Computed values

Ti2Ru (I4/mmm)
functional: optB88-vdW
remark: doubtful: it includes the strain energy of another functional's geometry
energy relative to the P4/mmm structure: -16.71 meV/atom

Nb3In (Cmmm)
functional: rev-vdW-DF2
remark: doubtful: it includes the strain energy of another functional's geometry
energy relative to the P4/mmm structure: 69.17 meV/atom